GaInB$_{2}$As$_{4}$ (Amm2, no. 38), with the lattice vectors of InGaB$_{2}$P$_{4}$ by HSE06 hybrid DFT => minimum optical phonon frequency ω$_{min}$ at the Γ point (imaginary modes negative) 14.10 cm⁻¹
nickel aluminum germanide NiAlGe (F$\bar{4}$3m, no. 216) by DFT (PBEsol) => minimum optical phonon frequency ω$_{min}$ at the Γ point (imaginary modes negative) 212.2 cm⁻¹
sodium hafnium oxide Na$_{2}$Hf$_{2}$O$_{5}$ (C2/m, no. 12), uniaxially strained by +1.5% along [100] by r2SCAN meta-GGA => minimum optical phonon frequency ω$_{min}$ at the Γ point (imaginary modes negative) 47.30 cm⁻¹, average electronic part of the relative permittivity 2.875, orientationally averaged refractive index in the long-wavelength limit 1.696
Ni$_{5}$SiAs (P4/mmm, no. 123) by SevenNet-l3i5 (machine-learned potential) => minimum optical phonon frequency ω$_{min}$ at the Γ point (imaginary modes negative) 121.6 cm⁻¹